DFT results

Task: estimate the GGA-PBEsol result for a substitutional boron impurity at the carbon site (B_C) (site 2 of 2) in Zr5C3Sn2 [C2/m] (1 in 9).
Answer: average DOS within approximately ±0.4 eV of the Fermi level 0.289 states/eV per atom

Q: What does r2SCAN+D3(BJ) give for a nanosheet of vanadium(IV) selenide [R3m] (2 layers) (remark: doubtful)?
A: The CBM depth below vacuum is 5.2 eV.

Task: estimate the GGA-PBEsol result for the (001) surface of Pt2Ni [I4/mmm] (16.5 Å film) (remark: doubtful).
Answer: magneto-crystalline anisotropy energy per atom (positive values indicate an easy axis) 0.102 meV per atom and MAE per unit area of the film (positive for easy axis) 1.988 mJ/m²

Task: estimate the HSE12s+SOC result for the (110) surface of LaSc2Al3 [P4/mmm] (9.8 Å film).
Answer: average DOS within approximately ±0.2 eV of the Fermi level 0.359 states/eV per atom